HSE06 gives ordered Na0.75Li0.25BC [P-6m2] (remark: doubtful: the cell and its end members may not have kept one structure) an excess enthalpy over a mechanical mixture of P-6m2 NaBC and P-6m2 LiBC of 25.61 meV atom⁻¹.
r²SCAN predicts that Zn_Al (next to 6 Al, 1 Pt and 7 Rh) in Al6PtRh5 [C2/m] (substituted fraction x = 1/18) has a lattice constant a of 4.164 Å, a unit cell dimension b of 12.48 Å, a cell length c of 6.188 Å, a doped-site bond distance d_avg, averaged over the 14 nearest neighbours of 2.773 Å and a change in cell volume per atom of -0.100 %.
LDA predicts that a film with its surfaces parallel to the (110) planes of RuV (about 8 Å thick, with copper in place of the outermost ruthenium) has a total magnetic moment per atom of 0.5 μB/atom.
GAM gives In_Al (8-fold site) in Al3Rh2Ru [P4/mmm] (substituted fraction x = 1/12) (remark: doubtful: it includes the strain energy of another functional's geometry) a substitution energy of 1.6 eV.
r2SCAN+SOC predicts that the (10-10) surface of Hf3Cu4Si2 [P-62m] (10.8 Å film) has a work function of 3.5 eV.
r²SCAN gives v_Rh^× (site 1 of 2) in Al5PdRh4 [P4/mmm] (40-atom simulation cell, with respect to the elemental phases) an E_f of 2.3 eV.
r²SCAN predicts that Th3Sb4 [I-43d] has a lattice constant a of 9.465 Å. In the lab, it shows a = 9.372 Å (Th3P4 type (D7_3), X-ray diffraction).
r²SCAN gives the (100) face of InTi3 [I4/mmm] (film thickness 6.0 Å) a mean nearest-neighbour distance of 2.821 Å, a film thickness t from the outermost nuclear positions of 4.217 Å and a shortest interatomic contact of 2.773 Å.
PBEsol predicts that the (010) face of InTi2 [Cmcm] (film thickness 14.4 Å) has a surface energy γ of 1.6 J/m2.
LDA gives Tl2TeCl4IBr [I4] a theoretical band gap of 2.2 eV.
LDA gives Zn2PbSrO2S2 [P3m1] an E_f of -1.6 eV atom⁻¹.
PBEsol gives ordered Sr2SnSb0.5P1.5 [Cm] an excess enthalpy over a mechanical mixture of Cmc21 Sr2SnSb2 and Cmc21 Sr2SnP2 of 12.65 meV atom⁻¹.
PBEsol predicts that the (10-11) face of SnLiAs [R-3m] (film thickness 14.4 Å) has an ionization potential (IP) of 3.7 eV.
HSE06 gives Na substituting for Li in CsLi2BiBr6 [R-3] (1 in 6) a theoretical widest gap in the density of states around EF of 4.257 eV and a theoretical occupied-unoccupied gap of 4.257 eV.
PBEsol+D3(BJ) gives Hg_Ga (next to 3 P and 1 Sb) in ordered Ga0.5Al0.5P0.75Sb0.25 [Pm] (substituted fraction x = 1/8) a theoretical widest gap in the density of states around EF of 0.419 eV and a theoretical occupied-unoccupied gap of 0.000 eV.
HSE06 predicts that RbH2SeI [Pmma] (remark: doubtful: it relaxed to a cell whose proportions differ from the given one's by over 8%) has an E_f of -0.7 eV atom⁻¹.